Simulation summary

formula	symmetry	system	functional	calculated VBM–CBM gap [eV]
Zn₂SSe (112̄0) surface	R3m, #160	7.9 Å film	DFT-PBE	2.12